* hexagonal PrP3O9·3H2O (space group No. 174): r²SCAN in-plane (ab) hole effective mass 15 m0, hole effective mass along the c axis 15 m0
* Ba3ScIrO6 (space group R-3c): r²SCAN in-plane (ab) hole effective mass 20 m0, hole effective mass along the c axis 1.2 m0
* monoclinic AsC2O6Rb (space group No. 15): r²SCAN effective mass of holes in the a direction 1.7 m0, mh* along b 4.2 m0, out-of-plane hole effective mass (⊥ ab) 32 m0
* monoclinic Ag2PS3 (silver hexathiohypodiphosphate) (space group No. 14): r²SCAN mh* along b 3.1 m0, effective mass of holes in the a direction 4.0 m0, out-of-plane hole effective mass (⊥ ab) 43 m0
* NiGeF6 (space group R-3): r²SCAN+U in-plane (ab) hole effective mass 26 m0
* Tm2CuB4O10 (space group P21/c): r²SCAN effective mass of holes at 5° to the a-axis 27 m0, mh* along b 35 m0
* orthorhombic B2FeNi5O10 (space group No. 26): r²SCAN+U hole effective mass along the c axis 0.92 m0, effective mass of holes in the a direction 7.0 m0
* trigonal AgBr8CsIn2 (space group No. 147): r²SCAN+rVV10 in-plane (ab) hole effective mass 5.7 m0, hole effective mass along the c axis 6.0 m0